Simulation summary

crystal & space group & method & E$_{f}$ [eV/atom] \\
\hline
NiSrLi$_{6}$O$_{6}$ & R$\bar{3}$m, no. 166 & PBE & -1.71 \\